Computed values

Formula; Space group; Case; Theory; Remark; Result
Sc17Ti4Ta4C21; P-1; -; r²SCAN; -; bulk modulus 147 GPa
Hf10Ga3PbSnC6; P3m1; -; r²SCAN; -; "density 11.54 g cm⁻³; energy relative to competing phases 39 meV atom⁻¹; cohesion energy 6.73 eV/atom; D(E_F) 0.22 per eV per atom"
LiSc6RhBr12; R-3; -; r2SCAN+rVV10; -; bulk modulus 30 GPa
NaCa2Mn2(AsO4)3; I41/acd; -; r2SCAN+U; the magnetic order is undecided; net magnetization 0.0 μ_B/atom
RbMgBi; P4/nmm; -; r2SCAN+rVV10; -; volume per atom 35 Å3/atom
Na3Nb4O8; P-6m2; -; r²SCAN; -; bulk modulus 103 GPa
Ag5Nb8O24; P2/m; -; r²SCAN; -; volume per atom 15 Å3/atom
Ni3Ga3Ge2; R3m; (0001) slab, treated as non-magnetic; r²SCAN; -; γ_surf 1.0 J/m2